{"formula": "gaseous PbI2", "case": "name: lead diiodide", "xc": "binary-encounter-Bethe (BEB) theory on G0W0 levels//ωB97X-D3(BJ)", "remark": "this method missed its lab check; too low, as an outer core shell is left out", "peak electron-impact total ionization cross section (TICS) [Å²]": 16.6}
{"formula": "gaseous Si(CF3)2", "case": "name: bis(trifluoromethyl)silicon", "xc": "binary-encounter-Bethe (BEB) theory on Hartree-Fock orbitals with an ωB97M-V threshold", "remark": "this method missed its lab check", "peak electron-impact total ionization cross section (TICS) [Å²]": 10.8}
{"formula": "gaseous SnH(OMe)", "case": "name: hydrido(methoxo)tin", "xc": "binary-encounter-Bethe (BEB) theory on G0W0 levels//ωB97X-D3(BJ)", "remark": "this method missed its lab check", "peak electron-impact total ionization cross section (TICS) [Å²]": 9.78}
{"formula": "gaseous Ta(NtBu)Br", "case": "name: bromo(tert-butylimido)tantalum", "xc": "binary-encounter-Bethe (BEB) theory on G0W0 levels//ωB97X-D3(BJ)", "remark": "not checked against measurements; a ground state's spin is unsure; spin-contaminated", "peak electron-impact total ionization cross section (TICS) [Å²]": 24.1, "E(σ_max) for electron-impact ionization [eV]": 66}